1. H-covered Ru(10-10) at a coverage of 8.7 H atoms/nm², starting from the clean surface, 0.92 nm^2 surface supercell: r²SCAN+rVV10 (remark: its electronic state is in doubt; r2SCAN+rVV10's magnetism here may be an artefact; this method missed its lab check on level shifts) electronic work function 5.65 eV, ΔΦ relative to the unmodified surface 0.79 eV
2. TiSi2 (Cmcm), free-standing 2.93 nm thick (010) film, 21 atomic layers, both faces Si-terminated and cut 1.99 Å above the next Ti layer: PBEsol on rescaled r²SCAN geometries (remark: this method missed its lab check on elements' work functions) electron work function 5.18 eV